DFT results

crystal	space group	case	theory	result
Hf2HF	P-4m2	at 6 GPa	PBEsol+SOC	mean density of states in a window of roughly ±0.2 eV centred on EF 0.485 states/eV per atom; mean magnitude of the group velocity on the Fermi surface 3.354 10⁵ m/s
NbW2Mo2	Cm	-	r2SCAN	mean density of states in a window of roughly ±0.2 eV centred on EF 0.433 states/eV per atom